Simulation summary

formula & case & theory & remark & result \\
\hline
Ni in place of one Ta atom 0.9 Å below the N-terminated ε-TaN(10-11) surface & - & rev-vdW-DF2 & this method missed its lab check on pure metals; a host atom moved far off its site & substitution energy (Ni taken from ferromagnetic solid Ni, Ta returned to solid Ta) 2.10 eV; segregation energy (from the like site 3.3 Å deep, negative if this site is favored) -1.08 eV \\
magnesium replacing one molybdenum atom 1.7 Å beneath the silicon-terminated (10-11) face of hexagonal MoSi$_2$ & relaxed Mg position: off-site & RPBE on rescaled rev-vdW-DF2 geometries & the same calculation in rev-vdW-DF2 missed its lab check on pure metals & substitution energy (Mg taken from solid Mg, Mo returned to solid Mo) 1.48 eV; segregation energy (from the like site 4.6 Å deep, negative if this site is favored) -1.17 eV \\
one indium atom incorporated on the zirconium sublattice of ZrSi$_2$ at 4.3 Å below the silicon-terminated (021) face & c < a < b setting & BEEF-vdW on rescaled rev-vdW-DF2 geometries & the same calculation in rev-vdW-DF2 missed its lab check on pure metals & substitution energy (In taken from gaseous InH3 minus 3/2 H2, Zr returned to solid Zr) 3.07 eV \\
S_Si in NiSi(010) (Ni/Si-terminated, site depth 1.6 Å) & axis convention b < a < c & r2SCAN+rVV10 on rescaled rev-vdW-DF2 geometries & the same calculation in rev-vdW-DF2 missed its lab check on pure metals; metastable, as the impurity lies lower away from the site & substitution energy (S taken from gaseous H2S minus H2, Si returned to solid Si) 0.81 eV; segregation energy (from the like site 5.0 Å deep, negative if this site is favored) -0.19 eV \\